| Crystal | Space group | Theory | Remark | Result |
|---|---|---|---|---|
| D1a WNi4 | - | r²SCAN, for the best-conducting or the mean polarisation | above a zero of ε1 at 0.82 eV that is too damped to count | lowest plasmon excitation energy (polarization-averaged or polarized along the best-conducting direction) 15.16 eV |
| Nb1 Pd12 Sc3 | Im-3m | r2SCAN | - | heat of formation -0.79 eV/atom |